First-principles data

| Formula | Symmetry | System | Theory | Result | expt. |
|---|---|---|---|---|---|
| CrAg$_{3}$ | I4/mmm | - | PBEsol+DMFT | largest lasting magnetic moment of any d shell in the paramagnetic regime 4.594 μ_B; largest unscreened (instantaneous) d-shell local moment 4.641 μ_B | - |
| Hf$_{2}$PtS$_{2}$Se$_{4}$ | Cm | ε_[001] = +1%, uniaxial | rev-vdW-DF2 | calculated lowest direct bandgap 0.867 eV | - |
| stannite-type CuMn$_{2}$InSe$_{4}$ | I$\bar{4}$2m | ε_[110] = +1%, uniaxial | PBEsol | calculated lowest direct bandgap 0.790 eV | - |
| Sr$_{3}$Cu$_{2}$Zn$_{2}$As$_{4}$ | P$\bar{3}$m1 | +2.4% equibiaxial strain in (0001) | WC | near-Fermi-level density of states (DOS, window half-width ≈ 0.4 eV) 0.051 states/eV per atom | - |
| Ru$_{6}$AlSi | P4/mmm | - | PBEsol | E$_{form}$ 0.03 eV/atom | - |
| CuZnHgBTe$_{4}$ | I$\bar{4}$ | - | r2SCAN | m$_{e}$* 0.09 m₀ | - |
| cubic perovskite TlNiF$_{3}$ | - | -1% equibiaxial strain in (110) | Hartree-Fock | magnetic moment per atom 0.00 μB/atom | unstrained TlNiF3 (6H, P63/mmc): saturation moment per atom 0.084 μB (77 K) |
| FeMnPtAu5 | Pmm2 | - | PBEsol | magnetic moment per atom 0.88 μB/atom | - |
| Li$_{2}$MgSnS$_{4}$ | I$\bar{4}$ | - | MACE-MPA-0 (machine-learned potential) | E$_{form}$ -1.06 eV/atom | - |
| Fe$_{2}$PtNi$_{9}$ | Cmmm | ε_[001] = -1.5%, uniaxial | PBEsol | longest center-to-vertex distance in the Pt coordination polyhedron 2.568 Å; mean strain normal to the load axis 0.588 % | - |
| LaAu2Li2 | I4/mmm | -1.6% biaxial strain in the (001) plane | HISS+SOC | cell volume per atom 21.1 Å^3/atom | - |
| Sr$_{2}$CoNbO$_{6}$ | Fm$\bar{3}$m | - | HSE12 | calculated lowest direct bandgap 4.301 eV | - |
| MgNdNi$_{2}$P$_{2}$ | P$\bar{3}$m1 | - | SevenNet-l3i5 (machine-learned potential) | elastic constant C$_{44}$ 54.76 GPa; Poisson's ratio (Voigt–Reuss–Hill average) 0.330; polycrystalline longitudinal elastic wave velocity v$_{l}$ 5.698 km/s; transverse acoustic velocity v$_{T}$ in polycrystalline form 2.871 km/s; θ$_{D}$^el 382.7 K | - |
| TiMo$_{2}$Si$_{3}$Ge$_{3}$ | C2 | +2.4% strain along the [010] axis, no transverse cell relaxation | PET-OMAD-S (machine-learned potential) | total energy per atom referenced to zero strain 7.179 meV/atom; axial stress under uniaxial loading (tensile positive) 6.488 GPa | - |
| ordered AlP$_{0.5}$As$_{0.5}$ | R3m | -0.8% equibiaxial strain in (10$\bar{1}$0) | HSE06 | calculated lowest direct bandgap 2.953 eV; total energy per atom referenced to zero strain 1.522 meV/atom; direction-averaged in-plane stress σ$_{ip}$ (positive for tension) -1.384 GPa | - |
| Sr$_{2}$ZrPt$_{3}$Sb$_{4}$ | P$\bar{4}$m2 | +1.2% equibiaxial strain in (001) | HSE12s+SOC | near-Fermi-level density of states (DOS, window half-width ≈ 0.2 eV) 0.343 states/eV per atom | - |